Within PBEsol, CuSnBiTe (R3m, #160) is found to have a cell volume per atom of 30.5 Å³ per atom.
YAu2As2 (P-3m1, #164) was studied in OFR2, where its cell volume per atom equals 21.1 Å³ per atom.